In₂GeSiO₇ [Cm], ε_[010] = +2%, uniaxial; HSE06@PBE; theoretical smallest direct gap 4.206 eV
GaCuSSe [P3m1], -0.5% (112̄0) biaxial strain; PBE+D3; theoretical band gap 0.00 eV; vs experiment: unstrained GaCuSSe (I-42d): optical gap 1.92 eV (temperature not clearly stated, probably 77 K, absorption)
ScGaAl2N4 [Pm]; DFT (r2SCAN); electron effective mass 0.32 electron masses
ZnN₄H₈Br₂ [C2/m]; DFT-PBEsol; formation energy -0.45 eV per atom
Bi₃Ca₆Br₂Cl [P31m]; DFT (r2SCAN) (remark: doubtful); hole mass (harmonic mean over directions) 0.703 m_e
AlTaO4 [Pbcn], -2% uniaxial strain along [010]; HSE06@PBE; theoretical band gap 5.27 eV
Sn₃Na [Pm3̄m], ε_[001] = -2.4%, uniaxial; MACE-MPA-0 (machine-learned potential); lowest optical phonon at the zone centre (negative if imaginary) 39.73 cm⁻¹
TaTiO₄ [P4̄m2], under 4.5 GPa pressure; TPSS; magnetic moment 0.15 μB per atom
Ca₄NSbBr₂ [I4̄m2]; revPBE+D3(BJ); electron effective mass 0.43 electron masses
CrAgS₂ [R3m]; PET-OMat-S (machine-learned potential); shear modulus (Hill average) 27.99 GPa; Young's modulus (Hill average) 74.52 GPa; elastic constant C11 109.7 GPa; elastic constant C12 40.90 GPa; elastic constant C13 55.91 GPa; elastic constant C33 152.3 GPa
HgK₄P₂ [R3̄m]; DFT (r2SCAN); formation energy -0.49 eV per atom
Ge₃N₄ [P31c]; DFT-PBEsol (remark: doubtful); hole mass (harmonic mean over directions) 1.355 m_e
Be₂MgP₂ [P3̄m1]; HSE06@PBE; theoretical band gap 1.32 eV
CsPt2Se3 [R-3m], on the lattice of CsPt2S3; LAK (remark: doubtful); hole mass (harmonic mean over directions) 1.201 m_e
wurtzite BP, +0.5% (0001) biaxial strain; DFT (LDA); hole mass (harmonic mean over directions) 0.374 m_e; energy relative to the unstrained cell 0.845 meV/atom; mean in-plane stress, positive in tension 2.377 GPa
HfNb2Mo3N6 [P-6m2], P-6m2 order with 0% unlike pairs; DFT-PBEsol; density 9.913 g/cm³; mean distance to the nearest neighbour 2.163 Å